Simulation summary

ZrFe4Au in F-43m, -1% biaxial strain in the (001) plane by GGA-PBEsol -> net moment 1.24 μB/atom
Co7Al2 in P-3m1 by GGA-PBEsol -> net moment 1.07 μB/atom
TiMo3S5Se3 in P3m1, #156, on the lattice of TiSn3S5Se3 by r2SCAN+rVV10 -> net moment 0.35 μB/atom
VFe4Pd in F-43m, #216, on the lattice of NbFe4Pd by WC (remark: doubtful) -> net moment 1.12 μB/atom
NiCu in Amm2 by r2SCAN+rVV10 -> net moment 0.20 μB/atom
Fe2Pd3Zn in P4/mmm, #123 by GGA-PBEsol -> net moment 1.10 μB/atom
RhAu in Fddd, #70 by GGA-PBEsol -> net moment 0.41 μB/atom
CoNi2Ag in R-3m by PBEsol+SOC -> net moment 0.71 μB/atom